Computed values

[WC] hexagonal AgAuZn2Zr2 (P-6m2): theoretical E_gap = 0.00 eV
[r²SCAN] hexagonal MoN3NbZr (P6322): formation energy per atom = -1.06 eV atom⁻¹
[r2SCAN+D3(BJ)+SOC] trigonal In3NP2 (P3m1): average volume per atom = 21.8 Å3/atom
[PBEsol] Hf3TiRh4Bi4 (P-43m): C44 = 51.19 GPa, Poisson's ratio (Hill) = 0.332, isotropic aggregate V_P = 4.162 km s⁻¹, v_t (polycrystal) = 2.087 km s⁻¹, Debye temperature Θ_D from the average sound velocity = 253.0 K